Crystal & Symmetry & Method & Remark & ΔH_mix relative to BaAg3Sn (I4mm) and BaAg3Pb (I4mm) [meV atom⁻¹] \\
\hline
orthorhombic Ag6Ba2PbSn & Amm2, no. 38 & optB88-vdW & doubtful: it includes the strain energy of another functional's geometry & 0.608 \\